{"compound": "Sr₂ZnMoO₆", "space_group": "I4/m, No. 87", "method": "r²SCAN", "formation energy per atom [eV atom⁻¹]": -2.6}
{"compound": "half-Heusler ZrNiGe", "method": "LDA", "formation energy per atom [eV atom⁻¹]": -0.9}
{"compound": "CdPb₃SSeTe₂", "space_group": "Cm, No. 8", "method": "GGA-PBEsol", "formation energy per atom [eV atom⁻¹]": -0.4}
{"compound": "Hg₆S₅Se", "space_group": "P31m, No. 157", "method": "r²SCAN", "formation energy per atom [eV atom⁻¹]": -0.2}
{"compound": "NiPd3Si8", "space_group": "Pm-3m", "method": "PET-OMat-S (machine-learned potential)", "formation energy per atom [eV atom⁻¹]": -0.2}
{"compound": "HfZr2RuN4", "space_group": "P-6m2", "method": "PET-MAD-S 1.6 (machine-learned potential)", "formation energy per atom [eV atom⁻¹]": -1.2}
{"compound": "HfTi₂V₆Mn₃", "space_group": "Immm, No. 71", "method": "r2SCAN-L", "remark": "doubtful: it includes the strain energy of another functional's geometry", "formation energy per atom [eV atom⁻¹]": -0.1}
{"compound": "K₂SeS", "space_group": "P6₃mc, No. 186", "method": "GGA-PBEsol", "formation energy per atom [eV atom⁻¹]": -0.9}
{"compound": "Zr₃CN₂", "space_group": "P6̄2m, No. 189", "method": "WC", "remark": "doubtful: it includes the strain energy of another functional's geometry", "formation energy per atom [eV atom⁻¹]": -1.1}
{"compound": "Cs₂CaCd₂Te₄", "space_group": "C2/m, No. 12", "method": "LDA", "remark": "doubtful: it includes the strain energy of another functional's geometry", "formation energy per atom [eV atom⁻¹]": -1.0}
{"compound": "Si₅Sn", "space_group": "P3m1, No. 156", "method": "GGA-PBEsol", "formation energy per atom [eV atom⁻¹]": 0.1}
{"compound": "Hf₃TiCN₃", "space_group": "P4mm, No. 99", "method": "r²SCAN", "formation energy per atom [eV atom⁻¹]": -1.7}
{"compound": "Ga2AlN2As", "space_group": "P3m1", "method": "PET-MAD-S 1.6 (machine-learned potential)", "formation energy per atom [eV atom⁻¹]": -0.5}
{"compound": "LaMn₂AlGaSi", "space_group": "P4mm, No. 99", "method": "GGA-PBEsol", "formation energy per atom [eV atom⁻¹]": -0.3}
{"compound": "LiTaRuPb", "space_group": "F-43m", "method": "PET-MAD-S 1.6+D3(BJ) (machine-learned potential)", "formation energy per atom [eV atom⁻¹]": -0.1}
{"compound": "Li2HgGeS2Te2", "space_group": "Fmm2", "method": "GGA-PBEsol", "formation energy per atom [eV atom⁻¹]": -0.6}
{"compound": "HgAl₄As₄Se", "space_group": "R3m, No. 160", "method": "SCAN+rVV10", "formation energy per atom [eV atom⁻¹]": -0.5}
{"compound": "Li₃TaSSe₃", "space_group": "R3m, No. 160", "method": "MACE-MPA-0+D3(BJ) (machine-learned potential)", "formation energy per atom [eV atom⁻¹]": -1.0}
{"compound": "Sn₃S₅Te", "space_group": "P31m, No. 157", "method": "rVV10", "formation energy per atom [eV atom⁻¹]": -0.4}
{"compound": "MoAl₂", "space_group": "Cmmm, No. 65", "method": "HSE", "formation energy per atom [eV atom⁻¹]": -0.2}
{"compound": "chalcopyrite-type ZnSnSb₂", "method": "LDA", "formation energy per atom [eV atom⁻¹]": 0.0}
{"compound": "TaMoNiAl", "space_group": "F4̄3m, No. 216", "method": "LDA", "formation energy per atom [eV atom⁻¹]": -0.1}
{"compound": "Al₅AsSb₄", "space_group": "I4̄m2, No. 119", "method": "GGA-PBEsol", "formation energy per atom [eV atom⁻¹]": -0.2}
{"compound": "MoNiGe", "space_group": "P6̄m2, No. 187", "method": "SCAN+rVV10", "formation energy per atom [eV atom⁻¹]": -0.1}
{"compound": "Ta₂V₃Mn", "space_group": "R3̄m, No. 166", "method": "BEEF-vdW", "formation energy per atom [eV atom⁻¹]": -0.2}
{"compound": "LaBiO₂S", "space_group": "P2₁/m, No. 11", "method": "GGA-PBEsol", "formation energy per atom [eV atom⁻¹]": -2.1}
{"compound": "SnPbSeTe", "space_group": "P4/nmm", "method": "rVV10", "formation energy per atom [eV atom⁻¹]": -0.4}
{"compound": "Ba₂SrPbTe₄", "space_group": "P2/m, No. 10", "method": "vdW-DF-cx", "formation energy per atom [eV atom⁻¹]": -1.5}
{"compound": "MoPt₂Ni₂", "space_group": "C2/m, No. 12", "method": "SevenNet-0 (machine-learned potential)", "remark": "doubtful: it relaxed to a cell whose proportions differ from the given one's by over 8%", "formation energy per atom [eV atom⁻¹]": -0.3}
{"compound": "Hg₂CuSbS₄", "space_group": "I4̄2m, No. 121", "method": "HSE", "formation energy per atom [eV atom⁻¹]": -0.2}
{"compound": "AlRhH₆", "space_group": "R3̄m, No. 166", "method": "PET-OMat-S (machine-learned potential)", "formation energy per atom [eV atom⁻¹]": 0.2}
{"compound": "Pd₂In₂Sn", "space_group": "P3̄m1, No. 164", "method": "GAM", "formation energy per atom [eV atom⁻¹]": -0.4}